Computed values

quartz (O2Si) [#154], (N_O–Ga_Si) defect complex, charge 0, spin 1, about C1 symmetry, nucleus: O with 1 Si at 1.59 Å and 1 Ga at 1.77 Å, 2.86 Å from the atom with the most spin / DFT-HSE06 / ¹⁷O isotropic hyperfine coupling constant -2.65 MHz / ¹⁷O axial hyperfine parameter b with A∥ = a + 2b -1.46 MHz / nuclear quadrupole coupling constant of ¹⁷O -4.84 MHz / electric field gradient asymmetry parameter 0.47 / ∫(ρ↑ − ρ↓) dV over the atom's Voronoi cell 0.013 electrons / PAW-sphere s spin population of the atom 0.001 electrons
monoclinic HfO2 [#14], Ni_i center, charge +1, spin 1/2, about Ci symmetry, nucleus: O with 1 Ni at 1.99 Å and 3 Hf at 2.11 to 2.16 Å, 1.99 Å from the atom with the most spin, mean of 2 alike / r2SCAN on HSE06 geometries (remark: in a test radical the isotropic part was over 25% off the all-electron value) / ¹⁷O isotropic hyperfine coupling constant -36.3 MHz / ¹⁷O axial hyperfine parameter b with A∥ = a + 2b -8.53 MHz
α-Al2O3 [#167], (Vac_Al–F_O) defect complex, charge 0, spin 1, about C1 symmetry, nucleus: O with 4 Al at 1.86 to 2.07 Å, 2.29 Å from the atom with the most spin / PBEsol on HSE06 geometries / ¹⁷O isotropic hyperfine coupling constant -11.8 MHz / ¹⁷O axial hyperfine parameter b with A∥ = a + 2b -12.4 MHz / nuclear quadrupole coupling constant of ¹⁷O 3.25 MHz / ∫(ρ↑ − ρ↓) dV over the atom's Voronoi cell 0.152 electrons
monoclinic HfO4Zr [#7], Fe_Hf center, polar orthorhombic phase, Hf and Zr in alternate (001) planes, charge 0, spin 3, about C1 symmetry, nucleus: O with 1 Hf at 2.04 Å, 1 Fe at 2.07 Å and 1 Zr at 2.15 Å, 2.07 Å from the atom with the most spin / PBEsol on HSE06 geometries (remark: a lower, rearranged state exists; not a gapped ground state in this method) / ¹⁷O isotropic hyperfine coupling constant -10.4 MHz / ¹⁷O axial hyperfine parameter b with A∥ = a + 2b -3.25 MHz / nuclear quadrupole coupling constant of ¹⁷O -1.49 MHz / ∫(ρ↑ − ρ↓) dV over the atom's Voronoi cell 0.248 electrons
InGaZnO4 [P2/m], Os on Ga's site, Ga and Zn ordered in rows, charge +2, spin 1/2, about Cs symmetry, nucleus: O with 1 Ga at 1.93 Å, 2 Zn at 2.05 Å and 1 Os at 2.06 Å, 2.06 Å from the atom with the most spin / r2SCAN on HSE06 geometries (remark: in a test radical the isotropic part was over 25% off the all-electron value) / ¹⁷O isotropic hyperfine coupling constant -0.22 MHz / ¹⁷O axial hyperfine parameter b with A∥ = a + 2b -3.39 MHz
monoclinic O2Zr, (Vac_Zr–Vac_O) defect complex, charge -1, spin 1/2, on the O site with 3 Zr at a mean 2.09 Å, about C1 symmetry, nucleus: O with 4 Zr at 2.16 to 2.29 Å, 2.76 Å from the atom with the most spin / r2SCAN on HSE06 geometries (remark: this charge is never the stable one; in a test radical the isotropic part was over 25% off the all-electron value) / ¹⁷O isotropic hyperfine coupling constant -6.51 MHz / ¹⁷O axial hyperfine parameter b with A∥ = a + 2b -4.01 MHz
bixbyite In2O3, Ca_In center, charge +1, spin 1, on the In site with 6 O at a mean 2.18 Å, about Ci symmetry, nucleus: O with 2 In at 2.15 to 2.23 Å and 1 Ca at 2.37 Å, with the most spin, mean of 2 alike / DFT-HSE06 (remark: a lower, rearranged state exists) / ¹⁷O isotropic hyperfine coupling constant -19.9 MHz / ¹⁷O axial hyperfine parameter b with A∥ = a + 2b -56.9 MHz / nuclear quadrupole coupling constant of ¹⁷O -13.4 MHz / electric field gradient asymmetry parameter 0.30 / ∫(ρ↑ − ρ↓) dV over the atom's Voronoi cell 0.757 electrons / PAW-sphere s spin population of the atom 0.011 electrons